DFT results

* freestanding Hf0.5Zr0.5O2 membrane with (100) faces and 6 cation layers, derived from the polar oIII polymorph (Pca2_1), polar axis c, Hf and Zr in alternate planes, 1×2 cell, bare, doped with 1 N for O and 1 F for O per 51 Å² cell, dopants in the outermost cation layer at the face with the lower vacuum level before doping: r2SCAN+rVV10 (remark: not checked against measurements; the doped film is only metastable) shortest distance from N to F 3.37 Å, mean change in the bond vectors far from the dopants 0.01 Å